Calculated properties

r²SCAN predicts that GaCr5Se8 (space group C2/m) has a density of 5.32 g/cm³, an energy above competing phases of 69 meV/atom and a cohesive energy of 3.63 eV/atom.
r²SCAN gives NaScZrO4 (space group Pmc21) a density of 4.35 g/cm³, an energy above competing phases of 15 meV/atom and a cohesive energy of 6.53 eV/atom.